Relaxed structures from a DFT study of these cases:
- an O vacancy with added F near the interface of amorphous ZrO2 on amorphous Al2O3
- an O vacancy near the interface of amorphous ZrO2 on amorphous Al2O3

They can include metastable forms and reference structures, such as a clean host or a free molecule. Learned potentials proposed many of the starting structures, and made any amorphous part.

A periodic cell (Al52FO157Zr40, charge +1), relaxed in r2SCAN:
250
Lattice="11 0 0 0 11 0 0 0 23.5601" pbc="T T T"
O 0.692 4.501 0.135
Al 3.269 7.128 0.086
Zr 0.007 6.552 0.157
Zr 4.611 2.236 0.422
Zr 1.103 9.459 0.381
O 9.597 3.082 0.512
O 7.07 7.239 0.509
O 2.301 0.142 0.576
O 3.714 5.402 0.55
Zr 8.118 1.775 0.821
O 10.087 8.283 1.046
Zr 4.473 9.971 1.049
Zr 8.026 8.902 1.067
O 1.651 7.542 1.275
O 4.366 7.764 1.418
O 8.591 10.924 1.424
O 7.428 4.97 1.589
O 0.84 1.931 1.661
O 6.304 9.806 1.767
Zr 5.342 5.777 1.874
O 4.336 1.057 1.993
O 4.992 3.656 1.998
O 10.203 5.855 2.11
Zr 10.996 3.793 2.153
O 0.757 9.8 2.393
O 6.958 1.603 2.596
O 3.327 9.858 2.723
Zr 2.08 0.588 2.764
O 1.615 4.31 3.063
Zr 10.636 8.046 3.053
O 8.497 8.925 3.119
Zr 2.961 7.917 3.254
Zr 8.291 5.332 3.387
O 3.931 6.134 3.371
O 6.644 6.686 3.381
Zr 7.424 10.77 3.456
Zr 5.183 2.376 3.587
O 9.493 3.59 3.573
O 1.238 7.046 3.923
O 3.298 1.591 4.116
O 9.074 0.727 4.212
O 6.949 3.915 4.22
O 9.39 6.947 4.399
O 0.984 0.74 4.473
O 6.052 9.558 4.463
Zr 2.657 4.983 4.597
O 4.409 3.909 4.69
Zr 7.457 7.934 4.878
Zr 8.36 2.501 5.028
O 10.907 8.961 4.963
O 6.488 1.437 5.158
O 3.427 8.364 5.173
Zr 10.415 10.826 5.525
O 1.81 3.394 5.647
O 7.522 5.976 5.722
O 8.473 9.657 5.652
Zr 2.348 1.409 5.974
Zr 5.83 4.752 5.975
Zr 10.908 7.141 6.053
Zr 4.774 9.443 6.144
O 1.598 5.914 6.162
O 4.163 0.413 6.284
O 10.05 1.975 6.293
O 10.184 5.175 6.305
O 4.164 5.902 6.458
O 7.715 3.456 6.725
O 6.501 8.308 6.669
O 1.315 10.86 6.784
O 4.857 3.251 7.177
Zr 0.737 4.13 7.209
Zr 5.769 1.418 7.41
O 1.094 8.089 7.451
O 7.797 0.809 7.644
Zr 8.483 5.253 7.558
Zr 7.82 9.692 7.581
O 9.936 10.461 7.583
Zr 2.885 6.909 7.663
O 9.367 7.321 7.679
O 1.569 2.331 7.923
O 5.831 10.364 7.933
O 6.423 5.299 7.981
O 3.761 8.75 7.978
Zr 9.558 1.624 8.255
Zr 0.754 9.873 8.45
O 10.013 3.758 8.451
O 1.545 5.467 8.547
O 3.98 1.011 8.876
Zr 5.079 4.218 9.004
O 6.167 2.421 9.218
O 4.093 6.073 9.43
O -0.001 0.749 9.536
O 8.412 9.31 9.509
Zr 4.319 10.065 9.532
O 8.579 5.585 9.617
Zr 2.254 1.781 9.777
O 3.213 3.654 9.794
O 2.196 10.436 9.835
Zr 9.483 7.465 9.905
O 8.936 2.203 10.141
O 0.075 8.72 10.056
O 5.813 8.499 10.185
O 2.316 7.435 10.322
Zr 2.127 5.353 10.49
O 0.817 3.724 10.634
Zr 9.641 4.069 10.606
O 5.838 10.965 10.688
O 5.626 4.07 11.047
Zr 5.645 1.898 11.115
O 10.683 6.086 11.08
Zr 4.474 7.296 11.084
Zr 7.297 9.633 11.194
Zr 10.181 0.874 11.474
O 3.727 1.609 11.459
O 3.701 9.153 11.465
O 8.48 7.866 11.61
Zr 1.581 8.998 11.566
O 1.294 1.453 11.761
O 8.187 0.399 11.94
Al 6.585 4.87 12.184
O 3.28 5.915 12.204
O 10.186 2.765 12.292
O 8.27 4.48 12.251
O 6.212 6.561 12.263
O 10.932 10.125 12.301
Al 0.902 3.188 12.363
Al 10.83 6.321 12.848
Al 2.746 1.233 12.912
O 6.445 2.199 12.977
O 1.175 7.489 13.028
Al 7.602 7.387 13.134
O 0.726 4.815 13.188
O 6.995 9.122 13.185
O 2.112 10.475 13.388
Al 8.094 1.379 13.518
O 2.232 2.91 13.546
O 9.186 6.343 13.696
O 4.237 0.658 13.849
Al 2.756 6.607 13.787
O 9.801 0.765 13.858
F 6.624 4.627 14.084
Al 8.62 4.579 14.136
O 3.583 8.185 14.123
Al 0.31 10.683 14.058
Al 5.604 1.553 14.431
Al 3.576 10.01 14.418
O 8.619 2.846 14.477
O 4.445 5.871 14.628
O 7.023 0.505 14.717
Al 1.538 4.088 14.83
Al 6.862 9.746 14.839
O 6.814 7.272 14.893
O 0.846 1.202 15.074
Al 10.213 2.121 15.088
O 1.997 5.821 15.244
Al 4.946 7.556 15.168
O 10.794 3.875 15.421
Al 5.331 4.648 15.414
O 5.199 9.49 15.419
O 10.804 9.643 15.394
O 5.23 2.883 15.552
O 8.214 9.191 15.83
O 8.413 5.203 15.931
O 3.018 10.738 15.946
Al 8.2 7.333 16.099
Al 2.178 1.304 16.227
O 2.365 3.177 16.169
O 9.972 7.084 16.393
O 9.629 1.228 16.504
Al 9.321 10.424 16.545
Al 10.234 5.202 16.607
Al 0.058 8.46 16.686
O 4.351 7.365 16.832
Al 2.251 6.239 16.993
O 5.861 4.911 17.091
Al 4.335 10.286 17.156
O 5.252 0.752 17.282
Al 5.492 2.412 17.332
O 1.627 7.91 17.333
O 7.231 2.845 17.525
Al 7.659 4.648 17.504
O 0.708 5.487 17.529
O 7.359 7.157 17.678
Al 8.496 1.655 17.753
O 10.342 9.694 17.815
O 8.012 10.973 17.811
O 2.468 1.524 17.932
Al 2.516 3.366 17.965
Al 5.617 7.635 18.007
O 9.546 4.361 18.075
O 3.193 5.163 18.056
O 5.557 9.368 18.191
O 2.982 10.059 18.394
O 4.397 3.151 18.583
Al 4.895 4.978 18.663
Al 2.131 8.647 18.876
Al 6.926 10.199 18.921
O 1.134 3.535 19.126
Al 0.128 5.048 19.221
O 7.594 5.099 19.248
O 9.105 2.056 19.326
O 5.304 6.592 19.367
Al 10.676 10.366 19.426
Al 2.661 0.49 19.451
Al 8.004 6.928 19.463
O 9.742 6.807 19.639
O 0.834 0.623 19.74
O 7.677 8.808 19.715
Al 8.787 3.828 19.783
O 0.669 8.971 19.831
O 1.125 6.229 20.155
O 3.041 7.909 20.163
O 6.675 0.415 20.26
Al 0.962 2.299 20.386
O 2.718 1.994 20.465
O 5.313 4.431 20.453
Al 3.946 3.204 20.593
Al -0.001 7.534 20.592
O 9.423 10.777 20.569
Al 8.235 1.271 20.721
O 10.233 4.233 20.729
O 3.722 10.625 20.762
Al 2.68 6.304 21.012
O 7.809 3.035 21.064
Al 5.692 6.074 21.192
O 7.259 6.923 21.188
O 2.954 4.518 21.347
Al 5.253 0.271 21.444
Al 7.231 8.661 21.423
Al 3.942 8.869 21.389
O 5.041 2.212 21.594
O 5.647 9.349 21.685
Al 6.351 3.449 21.859
O 4.301 6.945 21.946
O 0.408 2.399 22.091
O 0.029 8.053 22.292
Al 9.496 10.613 22.324
O 8.425 0.993 22.491
Al 10.31 3.843 22.548
O 6.336 5.057 22.61
O 8.378 9.276 22.603
O 1.924 6.348 22.659
O 9.38 5.489 22.938
O 3.087 8.918 23.043
Al 2.458 4.539 23.118
O 0.034 10.948 23.071
O 5.081 0.336 23.224
O 2.729 2.764 23.431
Al 1.238 1.521 23.486
O 6.557 2.687 23.511
Al 7.714 5.696 23.517

A periodic cell (Al52FO157Zr40, charge +1), relaxed in r2SCAN:
250
Lattice="11 0 0 0 11 0 0 0 23.5601" pbc="T T T"
O 0.691 4.494 0.133
Al 3.262 7.127 0.073
Zr 0.011 6.546 0.155
Zr 4.607 2.237 0.425
Zr 1.095 9.458 0.375
O 9.596 3.077 0.511
O 3.715 5.404 0.545
O 7.068 7.228 0.517
O 2.297 0.14 0.569
Zr 8.113 1.778 0.814
Zr 4.471 9.968 1.038
O 10.08 8.277 1.052
Zr 8.024 8.895 1.062
O 1.648 7.544 1.268
O 4.364 7.765 1.405
O 8.589 10.924 1.407
O 7.438 4.964 1.597
O 0.842 1.93 1.661
O 6.303 9.805 1.759
Zr 5.351 5.781 1.866
O 4.336 1.06 1.991
O 4.996 3.66 1.997
O 10.211 5.85 2.112
Zr 10.996 3.792 2.156
O 0.757 9.804 2.388
O 6.96 1.609 2.59
O 3.329 9.86 2.712
Zr 2.083 0.587 2.763
O 1.62 4.305 3.062
Zr 10.649 8.044 3.052
O 8.497 8.936 3.119
Zr 2.979 7.922 3.256
Zr 8.295 5.338 3.398
O 3.945 6.138 3.37
O 6.653 6.697 3.377
Zr 7.427 10.777 3.441
Zr 5.19 2.383 3.592
O 9.497 3.59 3.578
O 1.261 7.044 3.915
O 3.322 1.566 4.129
O 9.07 0.723 4.222
O 6.953 3.92 4.225
O 9.404 6.957 4.398
O 0.985 0.753 4.462
O 6.069 9.587 4.473
Zr 2.659 4.993 4.591
O 4.408 3.913 4.695
Zr 7.467 7.947 4.88
Zr 8.37 2.502 5.037
O 10.933 8.964 4.957
O 6.489 1.454 5.166
O 3.454 8.398 5.165
Zr 10.429 10.827 5.524
O 1.818 3.401 5.646
O 7.538 5.984 5.709
O 8.51 9.638 5.669
Zr 2.356 1.422 5.974
Zr 5.835 4.769 5.973
Zr 10.918 7.149 6.061
O 1.614 5.924 6.163
Zr 4.787 9.473 6.16
O 10.072 1.982 6.293
O 10.205 5.174 6.302
O 4.163 0.447 6.363
O 4.178 5.926 6.455
O 7.728 3.462 6.73
O 6.508 8.331 6.673
O 1.326 10.866 6.764
O 4.884 3.278 7.19
Zr 0.758 4.132 7.216
Zr 5.808 1.455 7.437
O 1.12 8.106 7.442
Zr 8.505 5.256 7.548
O 7.829 0.822 7.635
Zr 7.839 9.706 7.586
O 9.963 10.476 7.596
Zr 2.901 6.929 7.668
O 9.395 7.322 7.669
O 1.617 2.334 7.944
O 6.445 5.334 7.966
O 3.777 8.775 7.978
O 5.858 10.392 7.958
Zr 9.595 1.628 8.261
Zr 0.788 9.89 8.443
O 10.045 3.755 8.46
O 1.55 5.483 8.543
O 4.077 1.075 9.027
Zr 5.12 4.258 9.012
O 6.235 2.471 9.223
O 4.117 6.096 9.435
O 8.423 9.302 9.505
O 0.051 0.771 9.55
O 8.602 5.592 9.595
Zr 4.356 10.079 9.551
Zr 2.266 1.81 9.835
O 3.247 3.668 9.773
O 2.229 10.469 9.821
Zr 9.499 7.462 9.901
O 0.092 8.727 10.029
O 8.971 2.188 10.145
O 5.818 8.518 10.193
O 2.335 7.453 10.308
Zr 2.161 5.351 10.473
Zr 9.642 4.076 10.622
O 0.877 3.72 10.692
O 5.857 10.976 10.761
Zr 5.587 1.922 11.086
O 5.596 4.08 11.064
O 10.679 6.073 11.099
Zr 4.483 7.319 11.109
Zr 7.33 9.645 11.204
Zr 10.211 0.896 11.479
Zr 1.587 9.006 11.539
O 3.708 9.184 11.465
O 3.689 1.681 11.568
O 8.493 7.859 11.605
O 1.288 1.462 11.852
O 8.256 0.367 11.974
O 8.254 4.485 12.19
Al 6.545 4.859 12.229
O 3.249 5.907 12.186
O 6.194 6.569 12.244
O 10.186 2.793 12.292
O 10.933 10.107 12.286
Al 0.9 3.212 12.437
O 6.46 2.139 12.949
Al 10.807 6.331 12.867
Al 2.728 1.24 13.018
O 1.161 7.514 12.99
Al 7.594 7.369 13.112
O 7.001 9.109 13.177
O 0.704 4.839 13.266
O 2.122 10.434 13.4
Al 8.136 1.375 13.528
O 2.185 2.917 13.687
O 9.147 6.332 13.706
Al 2.716 6.631 13.753
O 4.227 0.611 13.921
O 9.879 0.786 13.869
F 6.65 4.614 14.01
O 3.711 8.119 14.006
Al 0.313 10.621 14.029
Al 8.473 4.573 14.12
Al 3.64 9.912 14.349
Al 5.627 1.523 14.409
O 8.689 2.853 14.482
O 4.366 5.742 14.611
O 7.057 0.482 14.728
Al 6.878 9.71 14.834
Al 1.567 4.232 14.879
O 6.814 7.234 14.859
Al 10.274 2.107 15.135
Al 4.979 7.386 15.113
O 0.901 1.104 15.172
O 1.882 6.043 15.239
O 5.235 9.447 15.439
O 10.83 9.602 15.396
O 5.192 2.742 15.606
O 10.953 3.772 15.58
Al 4.549 4.416 15.707
O 8.233 9.136 15.813
O 2.997 10.378 15.941
O 8.414 5.151 15.95
Al 8.202 7.263 16.059
O 2.856 3.914 16.205
Al 1.987 0.681 16.427
O 9.962 7.036 16.412
O 9.618 1.188 16.506
Al 9.293 10.386 16.549
Al 10.241 5.153 16.655
Al 0.048 8.405 16.689
O 4.307 7.29 16.782
Al 2.288 6.26 17.037
O 5.658 4.838 17.115
Al 4.367 10.15 17.13
Al 5.441 2.321 17.382
Al 7.47 4.642 17.42
O 1.607 7.915 17.388
O 5.173 0.655 17.464
O 7.178 2.812 17.514
O 0.747 5.473 17.537
O 7.311 7.085 17.617
Al 8.453 1.624 17.729
O 2.414 1.648 17.755
O 10.353 9.694 17.805
O 7.957 10.938 17.774
Al 2.528 3.482 17.965
Al 5.584 7.55 17.966
O 9.618 4.349 18.137
O 5.495 9.267 18.215
O 2.856 10.133 18.346
O 3.159 5.309 18.354
O 4.341 3.144 18.624
Al 4.878 4.976 18.766
Al 2.078 8.676 18.909
Al 6.854 10.182 18.896
O 1.151 3.538 19.127
Al 0.116 5.027 19.218
O 7.551 5.06 19.171
O 9.072 2.021 19.294
O 5.364 6.598 19.396
Al 7.946 6.9 19.435
Al 10.652 10.375 19.425
Al 2.659 0.517 19.454
O 9.681 6.822 19.642
O 0.819 0.653 19.655
Al 8.775 3.81 19.727
O 7.635 8.793 19.677
O 0.628 8.986 19.872
O 3.025 7.915 20.145
O 6.656 0.397 20.246
O 1.056 6.229 20.185
O 2.69 1.984 20.45
Al 0.927 2.315 20.378
O 5.294 4.432 20.5
Al 3.916 3.195 20.607
Al 10.936 7.533 20.604
O 9.409 10.778 20.57
Al 8.209 1.266 20.705
O 10.218 4.177 20.726
O 3.72 10.614 20.721
O 7.776 3.031 21.017
Al 2.648 6.283 20.966
Al 5.693 6.082 21.229
O 7.267 6.913 21.194
O 2.922 4.503 21.349
Al 5.241 0.263 21.435
Al 7.228 8.658 21.396
Al 3.938 8.85 21.379
O 5.025 2.2 21.584
O 5.639 9.341 21.674
Al 6.34 3.445 21.853
O 4.285 6.947 21.933
O 0.41 2.383 22.093
O 0.006 8.05 22.304
Al 9.479 10.618 22.327
O 8.41 1.003 22.477
Al 10.308 3.833 22.545
O 6.34 5.051 22.627
O 1.922 6.347 22.646
O 8.361 9.276 22.593
O 9.384 5.481 22.933
O 3.081 8.92 23.03
Al 2.453 4.542 23.118
O 0.023 10.943 23.066
O 5.066 0.332 23.212
O 2.729 2.764 23.429
Al 1.239 1.52 23.489
O 6.551 2.681 23.499
Al 7.725 5.688 23.524

A periodic cell (Al52FO157Zr40, net moment 1 μB), relaxed in r2SCAN:
250
Lattice="11 0 0 0 11 0 0 0 23.5601" pbc="T T T"
O 0.702 4.494 0.103
Zr 0.029 6.556 0.146
Al 3.264 7.131 0.088
Zr 4.62 2.234 0.433
O 6.969 7.215 0.437
Zr 1.111 9.46 0.388
O 9.607 3.071 0.493
O 3.721 5.41 0.543
O 2.317 0.149 0.57
Zr 8.134 1.758 0.819
O 10.153 8.332 1.004
Zr 4.486 9.96 1.045
Zr 8.036 8.76 1.147
O 1.691 7.535 1.248
O 4.364 7.774 1.413
O 8.561 10.905 1.442
O 7.427 4.983 1.545
O 0.841 1.92 1.646
O 6.301 9.768 1.769
Zr 5.358 5.814 1.868
O 4.381 1.062 2.004
O 4.997 3.676 1.98
Zr 10.996 3.788 2.138
O 10.277 5.835 2.091
O 0.786 9.802 2.387
O 7 1.677 2.614
O 3.343 9.872 2.722
Zr 2.073 0.583 2.759
O 1.64 4.276 3.035
Zr 10.567 8.024 3.04
Zr 2.925 7.936 3.244
O 8.53 9.029 3.202
Zr 8.346 5.406 3.299
O 3.923 6.169 3.366
O 6.663 6.745 3.355
Zr 7.399 10.796 3.375
O 9.494 3.588 3.544
Zr 5.178 2.428 3.592
O 1.237 7.008 3.919
O 3.291 1.606 4.11
O 6.949 3.993 4.208
O 8.991 0.704 4.323
O 9.396 6.957 4.43
O 0.96 0.748 4.462
O 6.093 9.636 4.513
Zr 2.627 5.016 4.559
O 4.392 3.955 4.686
Zr 7.461 7.966 4.909
Zr 8.345 2.554 5.013
O 10.97 8.969 4.955
O 6.416 1.56 5.198
O 3.428 8.403 5.161
Zr 10.412 10.803 5.537
O 1.791 3.419 5.629
O 7.497 6.046 5.782
O 8.576 9.52 5.771
Zr 2.324 1.437 5.952
Zr 5.842 4.779 5.965
Zr 10.923 7.162 6.048
O 1.605 5.931 6.171
Zr 4.759 9.474 6.153
O 4.133 0.445 6.314
O 10.071 2.035 6.298
O 10.183 5.194 6.307
O 4.185 5.945 6.484
O 7.714 3.499 6.715
O 6.47 8.354 6.696
O 1.308 10.88 6.784
O 4.84 3.289 7.177
Zr 0.729 4.145 7.196
Zr 5.765 1.458 7.378
O 1.097 8.111 7.458
O 7.8 0.832 7.595
Zr 8.482 5.288 7.571
Zr 7.805 9.718 7.613
O 9.945 10.507 7.62
Zr 2.891 6.923 7.667
O 9.399 7.301 7.737
O 1.595 2.357 7.92
O 6.429 5.317 8.005
O 3.751 8.779 7.989
O 5.818 10.414 7.955
Zr 9.561 1.645 8.233
O 10.016 3.781 8.466
Zr 0.764 9.892 8.453
O 1.545 5.477 8.551
O 3.996 1.051 8.938
Zr 5.074 4.246 8.99
O 6.177 2.451 9.199
O 4.084 6.095 9.435
O 0.028 0.794 9.537
O 8.411 9.316 9.525
Zr 4.322 10.091 9.539
O 8.565 5.589 9.646
Zr 2.239 1.801 9.787
O 3.214 3.67 9.817
O 2.199 10.451 9.847
Zr 9.493 7.467 9.912
O 8.933 2.201 10.133
O 0.076 8.74 10.06
O 5.807 8.512 10.189
O 2.31 7.445 10.345
Zr 2.12 5.356 10.489
O 0.817 3.72 10.644
Zr 9.634 4.066 10.6
O 5.836 10.976 10.727
O 5.617 4.088 11.041
Zr 5.598 1.919 11.075
O 10.693 6.088 11.084
Zr 4.463 7.31 11.09
Zr 7.294 9.634 11.207
Zr 10.184 0.874 11.46
O 3.695 1.626 11.485
O 3.699 9.166 11.481
O 8.482 7.872 11.625
Zr 1.578 9.005 11.571
O 1.274 1.451 11.785
O 8.205 0.382 11.94
Al 6.586 4.884 12.165
O 3.276 5.918 12.211
O 10.169 2.763 12.29
O 8.266 4.483 12.253
O 6.208 6.572 12.267
O 10.922 10.122 12.305
Al 0.885 3.188 12.371
Al 2.725 1.232 12.929
O 6.432 2.178 12.942
Al 10.826 6.321 12.852
O 1.168 7.489 13.043
Al 7.599 7.388 13.14
O 0.707 4.812 13.2
O 6.985 9.119 13.197
O 2.1 10.468 13.393
Al 8.088 1.377 13.5
O 2.216 2.911 13.556
O 9.181 6.34 13.702
Al 2.749 6.605 13.79
O 4.215 0.658 13.867
O 9.792 0.762 13.865
F 6.619 4.626 14.072
Al 8.608 4.574 14.127
O 3.579 8.181 14.13
Al 0.296 10.677 14.056
Al 5.598 1.553 14.408
Al 3.565 10.003 14.418
O 8.606 2.842 14.473
O 4.439 5.871 14.635
O 7.017 0.509 14.707
Al 1.529 4.076 14.836
Al 6.857 9.755 14.844
O 6.811 7.257 14.899
O 0.837 1.19 15.079
Al 10.199 2.11 15.09
O 1.991 5.808 15.246
Al 4.946 7.553 15.172
O 10.789 3.857 15.427
Al 5.338 4.65 15.405
O 5.196 9.487 15.421
O 10.793 9.634 15.395
O 5.236 2.887 15.532
O 8.207 9.185 15.83
O 8.407 5.189 15.93
O 3 10.708 15.949
Al 8.195 7.325 16.101
Al 2.174 1.282 16.227
O 2.361 3.159 16.17
O 9.967 7.073 16.39
O 9.614 1.214 16.504
Al 9.318 10.411 16.548
Al 10.221 5.183 16.605
Al 0.053 8.449 16.685
O 4.366 7.373 16.838
Al 2.229 6.218 16.993
O 5.866 4.901 17.085
Al 4.343 10.267 17.145
O 5.236 0.746 17.231
Al 5.486 2.401 17.308
O 1.626 7.895 17.322
O 7.225 2.822 17.53
Al 7.659 4.622 17.504
O 0.692 5.472 17.526
O 7.369 7.154 17.685
Al 8.488 1.631 17.763
O 10.339 9.682 17.817
O 8.011 10.948 17.823
O 2.457 1.502 17.931
Al 2.518 3.343 17.963
O 3.188 5.154 18.046
Al 5.629 7.632 18.014
O 9.538 4.324 18.063
O 5.574 9.367 18.198
O 2.995 10.042 18.388
O 4.386 3.136 18.552
Al 4.889 4.965 18.649
Al 2.142 8.63 18.863
Al 6.949 10.164 18.953
O 1.131 3.518 19.119
Al 0.125 5.035 19.222
O 7.603 5.079 19.245
O 9.12 2.022 19.329
Al 2.667 0.47 19.449
O 5.313 6.575 19.359
Al 10.678 10.344 19.438
Al 8.013 6.904 19.471
O 9.756 6.773 19.617
O 0.839 0.6 19.743
Al 8.791 3.799 19.778
O 7.686 8.773 19.75
O 0.677 8.947 19.81
O 1.141 6.211 20.137
O 3.052 7.896 20.148
O 6.689 0.399 20.263
Al 0.966 2.281 20.38
O 5.311 4.406 20.416
O 2.722 1.982 20.45
Al 3.949 3.19 20.591
Al 0.009 7.51 20.574
O 9.428 10.732 20.591
Al 8.257 1.235 20.733
O 10.232 4.223 20.721
O 3.731 10.614 20.753
Al 2.693 6.295 21.005
O 7.822 3.003 21.058
Al 5.69 6.042 21.177
O 7.269 6.879 21.194
O 2.964 4.508 21.34
Al 5.262 0.252 21.444
Al 3.95 8.853 21.381
Al 7.233 8.616 21.471
O 5.047 2.191 21.576
O 5.653 9.334 21.668
Al 6.361 3.406 21.851
O 4.309 6.93 21.926
O 0.415 2.388 22.079
O 0.024 8.031 22.258
Al 9.483 10.554 22.36
O 8.429 0.954 22.496
Al 10.321 3.842 22.542
O 6.326 5.012 22.575
O 1.933 6.344 22.641
O 8.372 9.22 22.654
O 9.38 5.492 22.933
O 3.099 8.914 23.025
Al 2.472 4.536 23.114
O 0.034 10.935 23.069
O 5.088 0.327 23.219
O 2.741 2.761 23.423
Al 1.246 1.515 23.478
O 6.568 2.657 23.502
Al 7.695 5.692 23.467
